Crystal & System & Functional & Remark & Result \\
\hline
SiH$_{2}$Cl$_{2}$* → SiHCl$_{2}$* + H* on Cl-precovered Ni/Si-terminated NiSi(111) (6.9 Cl/nm²) & 1.16 nm² cell & harmonic transition-state theory on RPBE//rev-vdW-DF2 & the layer rearranges into a higher form than its reference, and a lower one may exist & common logarithm of the rate constant of the back reaction in s⁻¹ per site, at 300 °C and unit coverages 9.5 \\
surface reaction SiH$_{4}$* → SiH$_{3}$* + H* over Ru(0001) at a Me-amd coverage of 3.1 per nm² & 1.59 nm² cell, Me-amd: N,N'-dimethylacetamidinate & harmonic transition-state theory on r²SCAN+rVV10//rev-vdW-DF2 & the same calculation in rev-vdW-DF2 missed its lab check on clean surfaces' barriers & common logarithm of the rate constant of the back reaction in s⁻¹ per site, at 300 °C and unit coverages 6.6 \\
reaction Mo((CH3)3CN)2(N(CH3)2)2* → Mo((CH3)3CN)2(N(CH3)2)* + N(CH3)2* on Si-terminated Mo5Si3(110) & - & harmonic transition-state theory on RPBE//rev-vdW-DF2 & the barrier may be far too high, as the top wasn't joined to the reactant; no saddle, as the path falls straight to the products & common logarithm of the rate constant of the back reaction in s⁻¹ per site, at 300 °C and unit coverages 2.3; log10 of the reaction probability per incident gas molecule at 300 °C -20.4 \\
reaction Al(N(CH3)2)(EtCp)* → Al(N(CH3)2)* + (EtCp)* on Al-terminated NiAl(100) & - & harmonic transition-state theory on r²SCAN+rVV10//rev-vdW-DF2 & the same calculation in rev-vdW-DF2 missed its lab check on barriers; the barrier may be far too high, as the top wasn't joined to the reactant; no saddle, as the path falls straight to the products & common logarithm of the rate constant of the back reaction in s⁻¹ per site, at 300 °C and unit coverages 1.5 \\
the reaction Si3H8* → SiH3SiH2* + SiH3* on Si-terminated PtSi(011) (axes b < a < c) precovered with 5.1 F per nm² & 1.58 nm² cell & harmonic transition-state theory on optB88-vdW//rev-vdW-DF2 & the same calculation in rev-vdW-DF2 missed its lab check on clean surfaces' barriers; the barrier may be too high, as the path starts above the reactants' lowest state; the surface itself rearranges; the layer rearranges into a higher form than its reference, and a lower one may exist & common logarithm of the rate constant of the back reaction in s⁻¹ per site, at 300 °C and unit coverages -17.0; log10 of the reactive sticking coefficient at 300 °C, neglecting site blocking by the layer -27.9 \\
O$_{3}$* → O$_{2}$* + O* on Ir(100) & - & harmonic transition-state theory on rev-vdW-DF2 & this method missed its lab check on barriers; it probably has a faster way to split; no saddle, as the path falls straight to the products; a reactant or product has no intact minimum & common logarithm of the rate constant of the back reaction in s⁻¹ per site, at 300 °C and unit coverages -7.9 \\
SiH$_{2}$Cl–H bond-breaking step SiH$_{3}$Cl* → SiH$_{2}$Cl* + H* on Si-terminated t-MoSi$_{2}$(112) with 4.0 N(CH$_{3}$)$_{2}$ nm⁻² preadsorbed & 1.24 nm² cell & harmonic transition-state theory on RPBE//rev-vdW-DF2 & - & common logarithm of the rate constant of the back reaction in s⁻¹ per site, at 300 °C and unit coverages 1.9; log10 of the reactive sticking coefficient at 300 °C, neglecting site blocking by the layer -17.5 \\
the reaction Zn(C2H5)* + WOF4* → Zn(C2H5)F* + WOF3* on W(110) & - & harmonic transition-state theory on r²SCAN+rVV10//rev-vdW-DF2 & the same calculation in rev-vdW-DF2 missed its lab check on barriers; an adsorbate has partly split; a lower path, on which other bonds change too, may exist; only an estimate, as no saddle converged & common logarithm of the rate constant of the back reaction in s⁻¹ per site, at 300 °C and unit coverages -2.4 \\